{"compound": "rhombohedral Al12Ti", "space_group": "#148", "system": "(4-3-11) face", "method": "r2SCAN", "adsorption energy of whole N2 in r2SCAN [eV]": -0.61}